Simulation summary

Crystal, Symmetry, Case, Method, Remark, E_vac − E_CBM [eV]
Tl3Cs2Cl5, "C2/m, No. 12", "(010) surface, 4.6 Å thick film", DFT-HSE06, -, 1.01
AgHS, "Aem2, No. 39", "atomically thin sheet, 4L", rev-vdW-DF2, -, 3.53
SnNa4Se4, "P-421c, No. 114", "(101) surface, 10.8 Å thick film", vdW-DF3-opt1, -, 3.18
AlGaS3, -, "neutral vacancy on the S sublattice (next to 2 Al and 1 Ga) in a sheet, 20-site supercell", mTASK, doubtful, 3.04
TlCuS, P4/nmm, "sheet, 1 layer", HSEsol, -, 2.27
hexagonal perovskite CoRbCl3, "P63/mmc, No. 194", "(11-20) surface, 6.9 Å thick film", DFT-r2SCAN, "doubtful: the run may have ended in a false, metastable or unconverged electronic or spin state", 4.83
HfZr3S8, R-3m, "sheet, 1 layer", rVV10, -, 5.34
MnBr2, "P63mc, No. 186", "atomically thin sheet, 2L", r2SCAN+rVV10, -, 3.96
Rb2P2MnS6, "P21/c, No. 14", "(010) surface, 18.3 Å thick film", DFT (LDA), -, 3.00
CdMgSSe, "Cm, No. 8", "(010) surface, 10.4 Å thick film", DFT (LDA), -, 4.18
TaGaBaO5, "C2/c, No. 15", "(010) surface, 9.4 Å thick film", HSE12, -, 3.17
ZrTiTe3, P21/m, "(010) surface, 7.6 Å film", r2SCAN+D3(BJ)-ATM, -, 4.57